[HSE06 + Boltzmann transport with a constant mean free path] La₃TlC in Pm3̄m, r2SCAN-relaxed structure (remark: not checked against measurements): orbital magnetoresistance with the field perpendicular to the current (three-axis average, field × mean free path = 100 T nm) = 6.1 %, orbital magnetoresistance with the field perpendicular to the current (three-axis average, field × mean free path = 1000 T nm) = 130 %, three-axis-averaged longitudinal orbital magnetoresistance at Bλ = 100 T·nm = 2.9 %, three-axis-averaged longitudinal orbital magnetoresistance at Bλ = 1000 T·nm = 24 %
[PBEsol ΔSCF on r2SCAN+rVV10 geometries] hydroxyl-covered wurtzite-type ZnO(0001) bearing 5.6 bridge-bonded OH groups per square nanometer, C atom (in CH3O3S; bonded to 3 H and S) of the adsorbed product of the step OH* + MeSO3H → O3SMe* + H2O, θ = 0.92 nm⁻² (remark: not checked against measurements; the slab has an unscreened polarization field; the product may have lower forms): ΔBE(C 1s) vs. C bonded to 3 H and S in CH3SO3H(g) = -2.13 eV
[LAK on r2SCAN geometries] InGaZnO₄:Ti (R3m, 11.1% substitution on the Zn site, [Ti] = 1.4×10²¹ cm⁻³), ordered uncharged dopants in a crystal with separate gallium and zinc layers, r2SCAN-optimized lattice of the undoped material, spin-orbit effects ignored (remark: not checked against measurements): mean energy of the second-lowest majority-spin Ti d level in the conduction band (above the valence band edge) = 4.33 eV, bottom of the second-lowest majority-spin Ti d level in the conduction band (above the valence band edge) = 4.26 eV, top of the second-lowest majority-spin Ti d level in the conduction band (above the valence band edge) = 4.38 eV, filling of the second-lowest majority-spin Ti d level in the conduction band = 0.0 %, share on Ti of the second-lowest majority-spin Ti d level in the conduction band = 68 %
[r²SCAN] amorphous-phase InGaZnO₄, Ga atom (bonded to 4 O; 3.92 Å from the defect) at an O vacancy holding two H (charge 0; as two H on metals; the missing O was bonded to 2 Ga and 1 Zn; nearest metals Ga at 1.9 Å, Zn at 2.1 Å, Ga at 2.5 Å, Ga at 3.1 Å and Zn at 3.4 Å) (remark: not checked against measurements; a learned potential made the glass; with the core hole its sign may differ): initial-state Ga 1s core-level binding energy shift relative to the Ga average in the defect-free film = -0.04 eV, initial-state Ga 1s core-level binding energy shift relative to the same atom in the defect-free structure = 0.06 eV
[PBEsol ΔSCF on r2SCAN+rVV10 geometries] α-cristobalite SiO₂(101) slab with single (Q3) silanols at a coverage of 4.9 nm⁻², surface O atom (bonded to H and Si, and to Hf of the adsorbate; 0.1 Å below the adsorbate-free surface's top heavy atom) beside the adsorbed product of the step O-Hf(NEtMe)3* + H → O-Hf(NEtMe)2* + HNEtMe (earlier: Hf(NEtMe)4 binds at O-H and loses NEtMe as HNEtMe), θ = 0.61 nm⁻² (remark: its lab check passed, but had no case like this; the product may have lower forms; less sure, as electrons probably drifted into a level that the hole pulls down): O 1s core-electron binding energy (CEBE) from the adsorbate-free substrate's vacuum level on a scale anchored to one measured line = 538.93 eV, O 1s CLS relative to the substrate component = 0.98 eV
[r2SCAN+rVV10] a 6-atom Sb cluster on bare TiN(100), lowest flat-lying form: minimum intra-cluster Sb-Sb bond length = 2.72 Å, minimum distance to surface Ti atoms = 2.91 Å, cluster net charge from Bader analysis = -1.37 e, Σm_Hirshfeld over the cluster atoms (spin only) = 0.0 Bohr magnetons, energy to detach the cluster from the support with its shape held frozen (positive if bound) = 6.15 eV
[r2SCAN+rVV10] otherwise H-terminated Si(110), gain peak (mostly the Si-H stretch of SiH3 bonded to Si) in the infrared difference spectrum (after less before, reacting groups only, field normal to the surface, 20 cm-1 line width) of the step Si2H6(g) → Si2H5* + H* (at two bonded surface atoms (bare Si and bare Si)), supercell cross-section 1.3 nm² (remark: not checked against measurements; this method's intensities are noisy on Si and Ge, and weak ones by twofold or more; the product may have lower forms): increase in infrared intensity per cell (equivalent single line of the same height) = 60 km/mol
[transition-state theory on r2SCAN+rVV10 (no better than guessing on published processes)] Cu2O(100) with 5.6 bridging OH per nm² (a model of copper's native oxide) versus amorphous SiO2 with 4.1 OH per nm², initial uptake of tricarbonyl(trimethylenemethane)ruthenium after the inhibitor ethanol (100 Pa; a full layer wherever it stays), precursor at 10 Pa (remark: this method missed its lab check on sticking probabilities; first steps on ideal surfaces, not a film's selectivity; one patch of a glass that a learned potential made; the reference surface relaxed to a lower form; the slab has a lower form; this approach missed its lab check on selectivity; uptake on oxidised Cu may be too low): log₁₀ of the uptake-rate ratio of oxidized Cu to SiO₂ at 150 °C = -38.7
[r²SCAN] 180° (010) wall between ferroelectric domains of Pca21 orthorhombic Hf₀.₅Zr₀.₅O₂, with the tetragonal pattern reversed and the polar layers in register, which is locally Pbca, cations ordered in planes that alternate along c, at -2% biaxial strain across the polar axis (remark: not checked against measurements): polarization change across the domain wall, with oxygen crossing the cation plane = 133.3 μC cm⁻²
[transition-state theory on r2SCAN+rVV10] bare Ru(0001) slab, reaction C2H5S* + H2 → EtSH + H* at a full inhibitor layer of ethanethiol (bound by EtSH → C2H5S* + ½ H2; 6.3 per nm²), in-plane cell area 1.57 nm², pressure of the gas 10 Pa (remark: this method missed its lab check on layers' densities and losses; a lower path may exist; the loss may only thin the layer): lg(r_net / s⁻¹) per site, competing pathways excluded, T = 150 °C = -6.0, lg(r_net / s⁻¹) per site, competing pathways excluded, T = 250 °C = -4.1, lg(r_net / s⁻¹) per site, competing pathways excluded, T = 350 °C = -2.9, lg(r_net / s⁻¹) per site, competing pathways excluded, T = 450 °C = -2.0
[ωB97M(2)//PBE0-D3(BJ)] gas-phase reaction CuCp(N2) → CuCp + N2 (remark: this method missed its lab check): ΔH_diss(298 K) of the bond = 132.3 kJ mol⁻¹
[r2SCAN + T-matrix and Boltzmann transport] bixbyite In₂O₃, Pd_In defect, In site with S₆ symmetry, charge state +1, free-carrier scattering neglected, defect concentration 1 × 10²⁰ cm⁻³ (remark: this method missed its lab check on dopants that give free carriers): phonon thermal conductivity at 300 K with the defect's mass mismatch but unchanged force constants = 13.4 W/m·K